DFT results

| Crystal | Symmetry | observed | Theory | Formation energy per atom [eV atom⁻¹] |
|---|---|---|---|---|
| tungsten trioxide (WO3) | Cc, No. 9 | WO3 (monoclinic, P21/c): formation enthalpy = -842.7 kJ/mol (298 K) | r2SCAN+U | -2.2 |
| Sr2PrY2As4Br | P63/mmc | - | r2SCAN+rVV10 | -1.8 |
| Al2WCN2 | R3m, No. 160 | - | r2SCAN meta-GGA | -0.7 |
| CsHgGaSe3 | C2/c, No. 15 | - | r2SCAN+rVV10 | -0.9 |
| Zr5IrSb3 | P63/mcm | - | r2SCAN meta-GGA | -0.8 |
| BeGa2GeN4 | Pmn21 | - | HSE06 hybrid DFT | -0.6 |
| NaCaSnCl5 | Cm, No. 8 | - | r2SCAN+rVV10 | -2.0 |
| TiMo2Ga | P42/mmc, No. 131 | - | r2SCAN meta-GGA | -0.2 |
| ZrAg2 | P6/mmm | - | r2SCAN meta-GGA | -0.1 |
| Rb2Au3 | Immm, No. 71 | - | r2SCAN meta-GGA | -0.3 |
| RbTlEr4Ta2W4O24 | P-1, No. 2 | - | r2SCAN meta-GGA | -2.9 |
| ZnMn2WN4 | I-4, No. 82 | - | HSE06 hybrid DFT | -0.5 |
| ScHfB4 | Immm, No. 71 | - | DFT (PBEsol) | -1.0 |
| lithium gallium telluride (LiGaTe2) | P-4m2, No. 115 | - | r2SCAN+rVV10 | -0.7 |
| SOF2 | Pmn21 | - | r2SCAN+rVV10 | -1.6 |
| CsCaWReO8 | P3m1, No. 156 | - | r2SCAN meta-GGA | -2.4 |